Computed values

## SiH2Cl2_ads on molybdenum (110)
RPBE//rev-vdW-DF2 results
remark: the same calculation in rev-vdW-DF2 missed its lab check; some starts fell apart, so it may be short-lived
adsorption energy (negative if bound): -1.65 eV
formation energy (against HCl(g), SiH4(g) and H2(g)): -3.08 eV

## sudburyite (palladium antimonide) [P6_3/mmc], after r2SCAN structural relaxation
HSE06 + Boltzmann transport with a constant mean free path results
remark: the same calculation in r2SCAN missed its lab check
ordinary weak-field Hall coefficient at 295 K (negative if electron-like) (field along a): -0.404 ×10⁻¹⁰ m³/C
ordinary weak-field Hall coefficient at 295 K (negative if electron-like) (field along c): -2.06 ×10⁻¹⁰ m³/C
ordinary weak-field Hall coefficient at 295 K (negative if electron-like) (averaged over directions): -0.954 ×10⁻¹⁰ m³/C

## bilayer 3R-MoSe2 with stacking sequence AbA-BcB from bottom to top, compressive normal stress of 0.5 GPa across the layers, letters run bottom to top, capital letters denote anions
rev-vdW-DF2 results
remark: not checked against measurements
electrostatic potential step (vacuum above minus below): -61.7 mV
interlayer shear mode of rigid layers: 19.5 cm-1
interlayer breathing mode of rigid layers: 32.7 cm-1
splitting of the top two valence bands at K: 68 meV
mean electrostatic potential at the upper layer's atoms minus the lower's: -58.7 mV

## excess carbon atom in a-Ta4N5, in one cell, at the most stable site, with nearby atoms Ta 2.08, Ta 2.13, Ta 2.13, Ta 2.19, Ta 2.32 Å away, without zero-point energy
PBEsol on rescaled r2SCAN geometries results
remark: not checked against measurements; a learned potential made the glass
solution energy at the most stable site (per atom, from diamond): 0.26 eV

## wurtzite GaN [P63mc], Ni migration by the interstitial mechanism, path: the lowest for long-range travel within one plane, charge 0
r2SCAN results
remark: not checked against measurements
migration barrier: 0.94 eV
migration volume (positive if pressure raises the barrier): 0.4 Å³
slope of the migration barrier with tensile biaxial strain in the (001) plane: 49 meV/%
slope of the migration barrier with tensile strain under uniaxial stress along [100] (minimum over orientations): -4 meV/%
slope of the migration barrier with tensile strain under uniaxial stress along [100] (maximum over orientations): 29 meV/%

## bare RuAl(110) surface, Al atom (in C2H6Al; bonded to 2 C, and to 2 Ru of the surface) of reacted AlMe2Cl (split into C2H6Al (on Ru) and Cl (on Al and Ru)), adsorbate coverage of 1.00 per nm²
r2SCAN+rVV10 results
remark: other products may be lower
shortest bond length Al-C: 1.95 Å
longest bond length Al-C: 2.16 Å
shortest bond length Al-Ru (to the surface): 2.44 Å
longest bond length Al-Ru (to the surface): 2.48 Å
height above the adsorbate-free surface's top heavy atom: 2.0 Å

## amorphous Ta36Si14N50 with one Ta atom replaced by Ir, averaged over sites
PBEsol on r2SCAN geometries results
remark: not checked against measurements; a learned potential made the glass; only 1 site gave a value
substitution energy (against bulk Ir and bulk Ta): 1.63 eV

## α-Al2O3 (0001) (hydroxylated, bridging OH: 15.3 nm⁻²), Ru atom (in C5H5Ru; bonded to 5 C, and to 3 O of the surface) of the adsorbed product of the step O-H* + RuCp2 → O-Ru(C5H5)* + CpH, adsorbate coverage of 0.73 per nm²
r2SCAN ΔSCF on r2SCAN+rVV10 geometries results
remark: not checked against measurements; the product may have lower forms; less sure for a transition metal in a compound
core-level Ru 3d5/2 binding-energy shift (relative to Ru bonded to 10 C in gaseous RuCp2): -1.30 eV
initial-state part of the Ru 3d5/2 shift (relative to Ru bonded to 10 C in gaseous RuCp2): -0.77 eV
final-state (screening) part of the Ru 3d5/2 shift (relative to Ru bonded to 10 C in gaseous RuCp2): -0.53 eV

## ZrAl3-type MgPd3, after r2SCAN structural relaxation
PBEsol results
product ρλ of resistivity and mean free path (constant mean free path, along a): 10.5 ×10⁻¹⁶ Ω m²
product ρλ of resistivity and mean free path (constant mean free path, along c): 20.7 ×10⁻¹⁶ Ω m²
product ρλ of resistivity and mean free path (constant mean free path, from the conductivity's mean over directions): 12.6 ×10⁻¹⁶ Ω m²

## a single Ir adatom on Ru(10-10)
transition-state theory on r2SCAN+rVV10 with PBEsol's prefactor results
remark: this method missed its lab check on barriers; the slab's magnetism may be an artefact
rate per path of hopping in the second easiest direction (25 °C): 8.2e-12 s⁻¹
rate per path of hopping in the second easiest direction (100 °C): 3.9e-07 s⁻¹
rate per path of hopping in the second easiest direction (250 °C): 0.084 s⁻¹
rate per path of hopping in the second easiest direction (400 °C): 76 s⁻¹

## elementary step AlH(CH3)2I* + TaI4* → Al(CH3)2I* + TaHI4* on Al-terminated Al3Ta(110)
harmonic transition-state theory on RPBE//rev-vdW-DF2 results
remark: close to its periodic image, so may depend on the cell's size; only an estimate, as no saddle converged; further bonds break past the saddle
log10 of the forward rate constant in s⁻¹ (200 °C, per site at unit coverages): -5.5
log10 of the forward rate constant in s⁻¹ (300 °C, per site at unit coverages): -2.3
log10 of the forward rate constant in s⁻¹ (400 °C, per site at unit coverages): 0.0
log10 of the backward rate constant in s⁻¹ (300 °C, per site at unit coverages): -0.3

## F_O in amorphous In-Ga oxide (In:Ga = 1:5), on a threefold-coordinated O site with Ga (1.83, 1.85 Å) and In (2.13 Å) neighbors in the pristine host
HISS results
remark: a learned potential made the glass; not checked against measurements; one site in one model; the ion has left its site, so it's more like an interstitial near a neutral vacancy
transition level below conduction band (+1/-1): 0.08 eV